DFT-r2SCAN gives a dilute Cu solute in NiB (space group Cmcm) (remark: it replaces Ni) an enthalpy of solution at saturation of 0.84 eV and a change in volume on solute incorporation of 1.6 Å³ per solute atom.
DFT-r2SCAN gives a dilute Nb dopant in hexagonal intermetallic Cu3Sn (space group No. 194) (remark: it replaces Cu) an enthalpy of solution at saturation of 1.18 eV and a change in volume on solute incorporation of 9.3 Å³ per solute atom.
DFT-r2SCAN predicts that a dilute Zr dopant in tetragonal iridium silicide Ir3Si (space group No. 140) (remark: it replaces Si) has an enthalpy of solution at saturation of 1.61 eV and a change in volume on solute incorporation of 9.1 Å³ per solute atom.
DFT-r2SCAN gives a dilute Co dopant in CsCl-type ruthenium aluminide (remark: it replaces Ru) an enthalpy of solution at saturation of 0.15 eV and a change in volume on solute incorporation of -3.3 Å³ per solute atom.
DFT-r2SCAN gives dilute substitutional C on the Ge site (CGe) in hexagonal Mn3Ge (space group No. 194) an enthalpy of solution at saturation of 2.44 eV, a change in volume on solute incorporation of 4.2 Å³ per solute atom and an impurity magnetic moment of 0.2 Bohr magnetons.
DFT-r2SCAN predicts that a dilute Si dopant in tetragonal Ba2Mn3Sb2O2 (space group No. 139) (remark: it replaces Sb) has an enthalpy of solution at saturation of 3.15 eV and a change in volume on solute incorporation of -14.0 Å³ per solute atom.
DFT-r2SCAN predicts that a dilute Cu dopant in tetragonal magnesium cobalt iridium boride Mg2CoIr5B2 (space group No. 127) (remark: it replaces Co) has an enthalpy of solution at saturation of -0.04 eV and a change in volume on solute incorporation of -0.4 Å³ per solute atom.
DFT-r2SCAN gives a dilute Al solute in Ti3Se4 (space group C2/m) (remark: it replaces Ti) an enthalpy of solution at saturation of 0.39 eV and a change in volume on solute incorporation of -0.8 Å³ per solute atom.
DFT-r2SCAN gives a dilute P dopant in tetragonal molybdenum germanide Mo5Ge3 (space group No. 140) (remark: it replaces Ge) an enthalpy of solution at saturation of 0.58 eV and a change in volume on solute incorporation of -3.2 Å³ per solute atom.
DFT-r2SCAN predicts that a dilute Ta dopant in chromium aluminum carbide MAX phase (remark: it replaces Cr) has an enthalpy of solution at saturation of 1.02 eV and a change in volume on solute incorporation of 6.8 Å³ per solute atom.
r²SCAN+rVV10 predicts that a dilute Cu solute in WTe2 (space group Pmn21) (remark: it replaces W) has an enthalpy of solution at saturation of 1.44 eV and a change in volume on solute incorporation of 2.9 Å³ per solute atom.
DFT-r2SCAN predicts that a dilute Si dopant in hexagonal molybdenum sulfide Mo15S19 (space group No. 176) (remark: it replaces S) has an enthalpy of solution at saturation of 2.17 eV and a change in volume on solute incorporation of 1.4 Å³ per solute atom.
DFT-r2SCAN gives a dilute Ru dopant in titanium nitride (TiN) (remark: it replaces Ti) an enthalpy of solution at saturation of 2.13 eV and a change in volume on solute incorporation of 0.8 Å³ per solute atom.
DFT-r2SCAN gives a dilute Cu solute in Hf3AlN (space group Cmcm) (remark: it replaces Al) an enthalpy of solution at saturation of 0.26 eV and a change in volume on solute incorporation of -2.6 Å³ per solute atom.
DFT-r2SCAN gives a dilute V solute on Ti's site in rock-salt TiC (space group Fm-3m) an enthalpy of solution at saturation of 0.01 eV and a change in volume on solute incorporation of -2.9 Å³ per solute atom.
DFT-r2SCAN gives a dilute La dopant in cubic titanium nickel silicide Ti6Ni16Si7 (space group No. 225) (remark: it replaces Ti) an enthalpy of solution at saturation of 1.69 eV and a change in volume on solute incorporation of 13.9 Å³ per solute atom.